Simulation summary

Compound  Space group  Method  Remark  Enthalpy of formation [eV per atom]
Ta₃Mo₂Rh  P4/mmm  MS-PBEl  doubtful: it includes the strain energy of another functional's geometry  -0.30